When water-induced Ge–N bond breaking at an oxidized germanium nitride surface under aqueous conditions (cluster model: GeF3-NH2) (model with 3 extra explicit waters, reacting associatively in pure water) is calculated with DLPNO-CCSD(T)/CBS//B3LYP-D4 plus ωB97M-V/SMD solvation (remark: this method missed its lab check; the change with temperature is unreliable), the base-10 logarithm of the per-bond Eyring rate (s⁻¹) in neat water at 80 °C is 1.1 and the base-10 logarithm of the per-bond Eyring rate (s⁻¹) in neat water at 160 °C is 3.2.
When Sb_{i} migration in Pd2Si (P-62m) is calculated with optB86b-vdW on r2SCAN geometries (remark: not checked against measurements; a lower, disordered structure isn't counted), the migration energy along [001] is 3.16 eV, the upper-bound activation energy for migration in three dimensions is 3.62 eV and the transition-state solution energy of Sb, highest saddle, vs. elemental bulk Sb is 4.39 eV.